Calculated properties

Calculations on a Ga atom (bonded to 4 O at 1.80 to 1.98 Å) in non-crystalline In–Ga–Zn oxide with [In]:[Ga]:[Zn] = 1:3:6 (defect-free, melt-quenched sample 2) with r²SCAN with semicore states (remark: such values missed their lab check; a learned potential made the glass) yield a ⁷¹Ga QCC (C_Q) of 32.7 MHz.
Calculations on a Ga atom (bonded to 4 O; 2.74 Å from the defect) at an O vacancy (charge 0; the missing O was bonded to 2 In and 1 Ga; nearest metals Ga at 1.6 Å, In at 1.7 Å, In at 2.2 Å, Zn at 2.7 Å and Ga at 2.7 Å) in non-crystalline In–Ga–Zn oxide with [In]:[Ga]:[Zn] = 1:3:2 with HSE06 on r²SCAN geometries (remark: such values missed their lab check; a learned potential made the glass) yield a ⁷¹Ga QCC (C_Q) of 21.2 MHz.
With LAK on r²SCAN geometries, we obtain for a Ga atom (bonded to 4 O; 2.77 Å from the defect) at an O vacancy holding one H (charge +1; as H on metal; the missing O was bonded to 1 In, 1 Ga and 1 Zn; nearest metals In at 1.7 Å, Ga at 2.1 Å, Zn at 2.2 Å, Zn at 2.8 Å and Ga at 3.0 Å) in non-crystalline InGaZnO4 formed by cooling at 3 kelvin per picosecond (remark: such values missed their lab check; a learned potential made the glass) a ⁷¹Ga QCC (C_Q) of 29.9 MHz.
Calculations on a Ga atom (bonded to 4 O; 3.85 Å from the defect) at an O vacancy (charge +2; the missing O was bonded to 3 Ga; nearest metals Ga at 1.9 Å, Ga at 2.1 Å, Ga at 2.3 Å, Ga at 3.0 Å and Ga at 3.1 Å) in Ga2O3 in the amorphous state with r²SCAN (remark: such values missed their lab check; a learned potential made the glass; includes a lasting rearrangement of the glass) yield a ⁷¹Ga QCC (C_Q) of 22.1 MHz and a η (EFG) of 0.45.
Calculations on a Ga atom (bonded to 4 O; 3.88 Å from the defect) at an O vacancy holding two H (charge 0; as two H on metals; the missing O was bonded to 3 In; nearest metals In at 2.1 Å, In at 2.1 Å, In at 2.1 Å, Ga at 3.2 Å and Zn at 3.7 Å) in non-crystalline In–Ga–Zn oxide with [In]:[Ga]:[Zn] = 1:2:1 with r²SCAN (remark: such values missed their lab check; a learned potential made the glass) yield a ⁷¹Ga QCC (C_Q) of 15.7 MHz and a η (EFG) of 0.85.
With HSE06 on r²SCAN geometries, we obtain for a Ga atom (bonded to 4 O; 3.68 Å from the defect) at an O vacancy holding one H (charge -1; as H on metal; the missing O was bonded to 3 In; nearest metals In at 1.4 Å, In at 2.1 Å, In at 2.3 Å, Zn at 2.9 Å and Zn at 3.3 Å) in amorphous In-Ga-Zn oxide (In:Ga:Zn = 4:2:3) (remark: such values missed their lab check; a learned potential made the glass; it may ionize in a larger cell; metals trap two of the electrons, and in HSE06 such forms are almost never as stable as charge +1; the sign means little, as η is near 1) a ⁷¹Ga QCC (C_Q) of 16.4 MHz.
Calculations on a Ga atom (bonded to 4 O; 3.97 Å from the defect) at an O vacancy holding two H (charge 0; as two H on metals; the missing O was bonded to 3 Ga; nearest metals Ga at 1.9 Å, Ga at 2.0 Å, Ga at 2.4 Å, Ga at 3.3 Å and Ga at 3.4 Å) in gallium zinc oxide (amorphous, 2 Ga per 1 Zn) with LAK on r²SCAN geometries (remark: such values missed their lab check; a learned potential made the glass) yield a ⁷¹Ga QCC (C_Q) of -24.4 MHz.
With LAK on r²SCAN geometries, we obtain for a Ga atom (bonded to 4 O; 3.96 Å from the defect) at interstitial H (charge +1; as a hydroxyl; nearest metals In at 2.5 Å, In at 2.7 Å, In at 2.7 Å, In at 2.9 Å and In at 3.0 Å) in indium gallium oxide (amorphous, 3 In per 1 Ga) (remark: such values missed their lab check; a learned potential made the glass; includes a lasting rearrangement of the glass) a ⁷¹Ga QCC (C_Q) of 31.1 MHz.